Simulation summary

intermetallic MgAg2Ga5 (space group No. 55) by HSE06 -> DOS within ~0.4 eV of E_F 0.291 states/eV per atom
intermetallic IrAl3 (space group No. 194), Ga(Ir) defect, 25% Ga-doped by MS2 -> DOS within ~0.4 eV of E_F 0.332 states/eV per atom
vanadium ruthenium molybdenum oxide (VRuMo2O10) (space group No. 75), Va(O)^0 defect (next to 1 V), 28-atom simulation cell by OFR2 -> DOS within ~0.4 eV of E_F 0.218 states/eV per atom, largest atomic spin magnetic moment 1.642 μ_B
C2N5Nb2W5 (space group No. 187), Zr(W) defect (site 1 of 3), 20% Zr-doped by HSE06 -> DOS within ~0.4 eV of E_F 0.208 states/eV per atom
MgCu5Ga2 (space group P4/mmm), neutral Cu-on-Ga antisite (8-fold site), 32-atom cell by r2SCAN -> DOS within ~0.4 eV of E_F 0.265 states/eV per atom
intermetallic SrRh2Sn2 (space group No. 129) by AM05 -> DOS within ~0.4 eV of E_F 0.593 states/eV per atom
Mg5Sc6Al (space group Cmmm) by r2SCAN -> DOS within ~0.4 eV of E_F 0.886 states/eV per atom
hafnium titanium aluminum carbide (Hf2Ti3Al2C3) (space group No. 160) by PBEsol -> DOS within ~0.4 eV of E_F 0.338 states/eV per atom
HfTi4C2N3 (space group C2/m), neutral N vacancy (next to 2 Hf and 4 Ti), 30-atom cell by optPBE-vdW -> DOS within ~0.4 eV of E_F 0.337 states/eV per atom
barium palladium tin antimonide (Ba2Pd4SnSb3) (space group No. 115), Va(Ba)^0 defect, 30-atom simulation cell by HSE06 -> DOS within ~0.4 eV of E_F 0.438 states/eV per atom
MoAl4 (space group Cm), Zn substituting for Al (site 1 of 7), 1 in 24 by WC -> DOS within ~0.4 eV of E_F 0.407 states/eV per atom
YScAg4 (space group P-1) by GAM -> DOS within ~0.4 eV of E_F 0.510 states/eV per atom